Calculated properties

[HSE06 on r2SCAN geometries] amorphous In-Ga-Zn oxide (In:Ga:Zn = 3:2:1), O atom (bonded to 2 In and 1 Ga; to 2 In, 1 Ga and 1 Zn without the defect; 3.67 Å from the defect) at interstitial H (charge +1; as a hydroxyl; nearest metals In at 2.4 Å, In at 2.6 Å, Ga at 3.0 Å, In at 3.1 Å and In at 3.3 Å) (remark: such values missed their lab check; a learned potential made the glass): electric quadrupole coupling constant C_Q of the O-17 nucleus = -4.69 MHz
[optB86b-vdW] 5 layers of InSe stacked AbbA CaaC AbbA CaaC AbbA (anion sites in capitals), sites lettered from the bottom, anions in capitals (remark: not checked against measurements; sensitive to the choice of valence shells): interlayer binding energy per van der Waals gap = 18.83 meV Å⁻²
[B2GP-PLYP-D3(BJ)//ωB97X-D3(BJ)] gas-phase dissociative ionization e⁻ + VEt4 → VEt3 + C2H5⁺ + 2 e⁻ (remark: not checked against measurements): thermodynamic energy threshold E_thr at 0 K = 10.26 eV
[rev-vdW-DF2] *HCHO → *CH2 + *O on the Al/Ru-terminated RuAl(110) facet (remark: this method missed its lab check): barrier height from the adsorbed reactant to the transition state = 0.69 eV, E_TS relative to the gas-phase reactant = -1.04 eV